Compound & System & Theory & Remark & Zr 3d5/2 core-level shift with respect to the substrate line [eV] \\
\hline
hydroxylated monoclinic ZrO2(-111), with 4.5 bridging OH per nm² & surface Zr atom (bonded to 6 O, and to O of the adsorbate; 1.6 Å below the adsorbate-free surface's top heavy atom) beside intact adsorbed W(CO)6, coverage 0.75 per nm² & PBEsol ΔSCF on r2SCAN+rVV10 geometries & its lab check passed, but had no case like this; less sure for a transition metal in a compound & -0.18 \\